DFT results

## LiLaZnAs2 in Pmmm, at 5 GPa
DFT-r2SCAN results
remark: doubtful
density of states within about 0.2 eV of the Fermi level: 0.279 states/eV per atom